First-principles data

According to r2SCAN+rVV10, t-Hf0.5Zr0.5O2 (P42/nmc) co-doped on the anion sublattice with 3.12% N and 3.12% F (stress-free, one quasi-random Hf16Zr16O60N2F2 cell) (remark: the tetragonal cell is distorted, and is tetragonal only on average) has a Born effective charge Z* of Hf (average) of 5.23 e, a Born effective charge Z* of Zr (average) of 5.34 e, a Born effective charge Z* of O (average) of -2.66 e, a Born effective charge Z* of F (average) of -1.60 e and a Born effective charge Z* of N (average) of -3.20 e.
At the r2SCAN+rVV10 level, N,H-codoped polar orthorhombic HfO2 (Pca2_1) with N on 1.56% and H on 1.56% of the anion sites (stress-free, Hf32O62NH cell) shows a Born effective charge Z* of Hf (average) of 5.19 e, a Born effective charge Z* of O (average) of -2.61 e, a Born effective charge Z* of N (average) of -3.23 e and a Born effective charge Z* of H (average) of -0.96 e.